ScGaN2 (space group P3m1), at 6 GPa by GGA-PBEsol => CBM effective mass 0.22 m0
S2As2O9 (space group P2_1/c), at 1 gigapascals by r2SCAN+D3(BJ)+SOC (remark: doubtful: the result may have an error that comes from the set-up or the analysis) => CBM effective mass 1.78 m0
SiH3F2NOS (space group P-1), at 0.5 gigapascals by r2SCAN+D3(BJ)-ATM => CBM effective mass 0.83 m0
MgLa2SiO6 (space group R-3), (0001) in-plane biaxial strain of -1.2% by SCAN => CBM effective mass 0.78 m0
CuInGa4Se8 (space group P-42m) by r²SCAN => CBM effective mass 0.14 m0
NaAg2AlCl6 (space group R3), (10-10) in-plane biaxial strain of +0.8% by r²SCAN => CBM effective mass 0.37 m0
KB2SbO6 (space group R-3) by SCAN => CBM effective mass 0.78 m0
Sn3Cl2Br4 (space group P-3m1) by r2SCAN+rVV10 => CBM effective mass 0.51 m0
krypton (Kr) (space group Fm-3m), at 3 gigapascals by rVV10 => CBM effective mass 0.36 m0 [measured: Kr (solid, Fm-3m) at ambient pressure: electron mass = 0.5 m_e (from Wannier series of methyl iodide impurity, impurity absorption spectra)]
AuCl3 (space group P21/c), +3% biaxial strain in the (001) plane, other dimensions held by rev-vdW-DF2 => CBM effective mass 2.03 m0
C8H4N2S2 (space group P21/c) by rVV10 (remark: doubtful) => CBM effective mass 4.27 m0
Au3BrI2 (space group Imm2) by HSEsol => CBM effective mass 0.21 m0